- orthorhombic Cu7Zn2Ga2 (space group Imm2, no. 44): DFT (r2SCAN) resistivity times mean free path along worst axis 14.1 ×10⁻¹⁶ Ω m²
- La2ScIn (space group I4/mmm): DFT (r2SCAN) resistivity times mean free path along worst axis 19.0 ×10⁻¹⁶ Ω m²
- monoclinic Sc8RhGa2 (space group C2/m, no. 12): DFT (r2SCAN) resistivity times mean free path along worst axis 98.3 ×10⁻¹⁶ Ω m²
- tetragonal YbFe4Ge2 (space group P4_2/mnm, no. 136): DFT (r2SCAN) resistivity times mean free path along worst axis 18.7 ×10⁻¹⁶ Ω m², spin polarisation of current 47 %
- tetragonal TiMnPd14 (space group P4/mmm, no. 123): DFT (r2SCAN) resistivity times mean free path along worst axis 13.4 ×10⁻¹⁶ Ω m², spin polarisation of current 2 %
- tetragonal In4Ga5Sn (space group P4/nmm, no. 129): DFT (r2SCAN) resistivity times mean free path along worst axis 14.2 ×10⁻¹⁶ Ω m²
- tetragonal CaLa2Rh4As3 (space group P-4m2, no. 115): DFT (r2SCAN) resistivity times mean free path along worst axis 49.6 ×10⁻¹⁶ Ω m²
- tetragonal Ti2FeNi (space group P4/mmm, no. 123): DFT (r2SCAN) resistivity times mean free path along worst axis 8.38 ×10⁻¹⁶ Ω m², spin polarisation of current 44 %
- rhombohedral Zn6GaAl12 (space group R-3, no. 148): DFT (r2SCAN) resistivity times mean free path along worst axis 7.69 ×10⁻¹⁶ Ω m²
- NbNiTeSe (space group Pmna): r2SCAN+rVV10 resistivity times mean free path along worst axis 75.2 ×10⁻¹⁶ Ω m²
- monoclinic Ba3Ga2Sb4 (space group C2/m, no. 12): r2SCAN+rVV10 resistivity times mean free path along worst axis 235 ×10⁻¹⁶ Ω m²
- hexagonal SrScZn4 (space group P6/mmm, no. 191): DFT (r2SCAN) resistivity times mean free path along worst axis 34.3 ×10⁻¹⁶ Ω m²
- orthorhombic ScZr2Rh5 (space group Pbam, no. 55): DFT (r2SCAN) resistivity times mean free path along worst axis 28.5 ×10⁻¹⁶ Ω m²
- tetragonal HfRuIr2 (space group P4/mmm, no. 123): DFT (r2SCAN) resistivity times mean free path along worst axis 6.41 ×10⁻¹⁶ Ω m²
- Ba2NiRhSi2 (space group P-4m2): r2SCAN+rVV10 resistivity times mean free path along worst axis 83.5 ×10⁻¹⁶ Ω m²
- tetragonal BaPdIn2Si (space group I4mm, no. 107): DFT (r2SCAN) resistivity times mean free path along worst axis 18.0 ×10⁻¹⁶ Ω m²